crystal  space group  system  functional  remark  result  measured
LaYC2I2  Cm  2D form, 1-layer  PBE+D3(BJ)  -  cleavage energy Ecl 0.26 J/m²  -
orthorhombic IrSi(001) surface  -  film 12.5 angstroms in thickness  GGA-PBEsol  -  surface formation energy 2.49 J/m²  -
Ta2NbN3  R32  V_Ta^× defect, 24-site supercell, all Δμ = 0 relative to the elemental phases  LDA  doubtful  formation energy 4.00 eV  -
tetragonal AgGaS2(110) surface  -  film 8.2 angstroms in thickness  GGA-PBE  -  VBM depth below vacuum 5.96 eV  -
CSi3(11-20) surface  R3m  film 3.4 angstroms in thickness  GGA-PBE  -  calculated Eg (direct) 1.069 eV  -
Ca2SnPCl3  P4/mmm  Cu_i^× defect, 28-site supercell, all Δμ = 0 relative to the elemental phases  GGA-PBEsol  doubtful: it includes the strain energy of another functional's geometry  formation energy 2.80 eV  -
diamond-cubic Ge  Fd-3m  -  PBE+D3(BJ)  doubtful  density of states within about 0.2 eV of the Fermi energy 0.015 states/eV per atom  -
MoSSe  C2/m  2D form, 1-layer  PBE+D3(BJ)  -  hole effective mass (harmonic mean over directions) 0.627 m0  -
ordered Sn0.2Si0.3Ge0.5  Cm  -  MS2  -  calculated largest energy gap near the Fermi level 0.270 eV; calculated energy gap between occupied and unoccupied states 0.270 eV  -
Hg3SeTe2(100) surface  I-4m2  film 6.8 angstroms in thickness  GGA-PBE  -  electron affinity χ 4.29 eV  -
Ti3Co2NiGeSi2  Pm  -  GGA-PBEsol  -  average distance between Co and its 12 nearest neighbours 2.611 Å; average distance between Ni and its 12 nearest neighbours 2.627 Å  -
ordered Sn0.5Ge0.5HfO4  P2  -  GGA-PBEsol  doubtful  hole effective mass (harmonic mean over directions) 1.833 m0  -
ScGaAlInO6  R3  -  GGA-PBE  doubtful: it includes the strain energy of another functional's geometry  E_f -2.36 eV atom⁻¹  -
HfTi2N3  P-3m1  W_Hf defect, sublattice concentration 1/4  GGA-PBEsol  -  density of states within about 0.4 eV of the Fermi energy 0.395 states/eV per atom  -
stannite Cu2ZnSnSe4  -  -  LDA  -  calculated largest energy gap near the Fermi level 0.392 eV; calculated energy gap between occupied and unoccupied states 0.000 eV  Cu2ZnSnSe4 (I-4): band gap = 1.0 eV (direct)
zinc-blende InSb(110) surface  -  film 9.4 angstroms in thickness  PBE+D3  -  surface formation energy 0.52 J/m²  -
MnAs(001) surface  Pnma  film 11.9 angstroms in thickness  GGA-PBEsol  -  surface formation energy 1.66 J/m²  -
ordered Li2Se0.75S0.25  Pm-3m  -  WC  -  average electron effective mass 0.37 m0  -
AcH2  Fm-3m  N_H defect, sublattice concentration 1/32  AM05  -  density of states within about 0.4 eV of the Fermi energy 0.298 states/eV per atom  -
CaI2(001) surface  Pnnm  film 11.4 angstroms in thickness  HSE06@PBE  -  electron affinity χ 1.96 eV  -
Heusler MnFe2Si(110) surface  -  film 7.8 angstroms in thickness  GGA-PBEsol  doubtful  surface formation energy 2.69 J/m²  -
WGeSi(001) surface  Cmcm  film 11.6 angstroms in thickness  GGA-PBE  -  workfunction 4.37 eV  -
TiW4(0001) surface  R-3m  film 4.6 angstroms in thickness  PET-OMat-S (machine-learned potential)  -  surface formation energy 3.25 J/m²  -
Cu  Fm-3m  (110) surface, 3.8 Å film  GGA-PBEsol  -  density of states within about 0.2 eV of the Fermi energy 0.365 states/eV per atom  -